Simulation summary

compound	symmetry	method	net magnetization [μ_B/atom]
Fe3PdP	Pm-3m	r2SCAN	1.7